Computed values

ordered Mg0.5Zn0.5S (space group P3m1, trigonal) (superlattice period 2 + 2) was studied in HSE06, where its hole mass (harmonic mean over directions) equals 0.589 m_e, its shear modulus (Hill average) equals 25.77 GPa, its Young's modulus (Hill average) equals 68.42 GPa, its Poisson's ratio (Hill average) equals 0.328, its longitudinal speed of sound in a polycrystal equals 5.794 km/s and its transverse speed of sound in a polycrystal equals 2.933 km/s.
Within r2SCAN, Zn2AuCdY4 (space group Pmm2, orthorhombic) (superlattice period 1 + 1) is found to have a density of states within about 0.4 eV of the Fermi level of 0.697 states/eV per atom.
Au4K2AsP (space group Pc, monoclinic) (superlattice period 2 + 2) was studied in r2SCAN, where its energy of formation equals -0.39 eV/atom.
Within RPA@r2SCAN, ZrNi2Si2 (space group I4/mmm) is found to have an energy of formation of -0.75 eV/atom.
Within HSE06, TlCaSeBr (space group R3m, rhombohedral) is found to have a theoretical band gap of 2.99 eV.
CaScCuSe3 (space group P21/m) was studied in r2SCAN, where its hole mass (harmonic mean over directions) equals 0.701 m_e.
In8TeSeS2 (space group Pmm2, orthorhombic) (superlattice period 1 + 1) was studied in r2SCAN, where its mean distance from Te to its 6 nearest neighbours equals 3.031 Å.
Within PET-MAD-S 1.6 (machine-learned potential), Pb3S2I2 (space group C2/m, monoclinic) is found to have an energy of formation of -0.80 eV/atom.
OsAl2 (space group Pnma) was studied in r2SCAN, where its energy of formation equals -0.50 eV/atom.
Within PBEsol, AuSc2Hf (space group P4/mmm, tetragonal) is found to have an energy of formation of -0.39 eV/atom.
ZnAuAgGeTe4 (space group I-4, tetragonal) (superlattice period 1 + 1) was studied in PET-OMat-S (machine-learned potential), where its energy of formation equals -0.18 eV/atom.
A two-dimensional structure of ordered GeSe0.5Te0.5 was studied in LDA, where its energy of formation equals 0.00 eV/atom.
RhTa (space group Pmma, orthorhombic) was studied in r2SCAN+rVV10, where its density of states within about 0.4 eV of the Fermi level equals 0.838 states/eV per atom.
Within PBEsol, CoRuIrMgC (space group Pmm2, orthorhombic) (superlattice period 2 + 2) is found to have an elastic Debye temperature of 520.6 K.
Ru4SiGe (space group Pmc21) (1 + 1 superlattice) was studied in HSE06 (remark: doubtful: it includes the strain energy of another functional's geometry), where its energy of formation equals -0.35 eV/atom.
Within PBEsol, Ce3CaSe2S2 (space group Pmm2, orthorhombic) (superlattice period 2 + 2) is found to have a volume of 23.6 Å³/atom.
Within r2SCAN, InTi2Hf2 (space group Pmmm, orthorhombic) (superlattice period 1 + 1) is found to have a theoretical band gap of 0.00 eV.
YLuBiO2 (space group Cmmm) (1 + 1 superlattice) was studied in MACE-MPA-0 (machine-learned potential), where its shear modulus (Hill average) equals 23.94 GPa, its Young's modulus (Hill average) equals 63.92 GPa, its Poisson's ratio (Hill average) equals 0.335, its longitudinal speed of sound in a polycrystal equals 3.381 km/s, its transverse speed of sound in a polycrystal equals 1.683 km/s and its elastic Debye temperature equals 207.7 K.
Within PBEsol, InCdNaS3 (space group Cm, monoclinic) is found to have a volume of 26.0 Å³/atom.
Within SevenNet-0+D3(BJ) (machine-learned potential), PbFeNbLi (space group F-43m, cubic) is found to have a shear modulus (Hill average) of 43.57 GPa, a Young's modulus (Hill average) of 119.9 GPa, an elastic constant C11 of 212.6 GPa, an elastic constant C12 of 135.2 GPa, an elastic constant C44 of 47.15 GPa and a highest zone-centre vibration of the computed cell of 437.8 cm⁻¹.
Within rSCAN, WVB4 (space group Pmmm, orthorhombic) (superlattice period 1 + 1) is found to have a theoretical band gap of 0.00 eV.
Within r2SCAN, In2Al2PNSb2 (space group Pmm2) (1 + 1 superlattice) is found to have a mean distance from N to its 4 nearest neighbours of 2.202 Å.
Within PBEsol, CdZnHg2S4 (space group Pm, monoclinic) (superlattice period 2 + 2) is found to have a volume of 23.6 Å³/atom.
InS (indium(II) sulfide) (space group Pnnm, orthorhombic) was studied in RPA@r2SCAN, where its energy of formation equals -0.74 eV/atom. Experiment gives it a formation enthalpy of -138.1 kJ/mol (298.15 K).